First-principles data

| compound | space group | functional | electron effective mass m* [m0] |
|---|---|---|---|
| CsLiLa2Se4 | Cmcm | r2SCAN+rVV10 | 0.71 |
| monoclinic Na2TmYTe4 (sodium thulium yttrium telluride) | P2/m | r2SCAN+rVV10 | 0.49 |
| monoclinic C4H5N3O4S | P21/c | r2SCAN+rVV10 | 4.70 |
| triclinic C15H15N3O5Zn | P-1 | r2SCAN+rVV10 | 31.00 |
| Cs2Li2GeO4 | P-1 | DFT-r2SCAN | 0.44 |
| orthorhombic K2CuCl3F | Amm2 | r2SCAN+rVV10 | 6.60 |
| rhombohedral Na6Ca3P4S16 | R3m | DFT-r2SCAN | 2.00 |
| orthorhombic Na8Sb2Se | Immm | r2SCAN+rVV10 | 0.15 |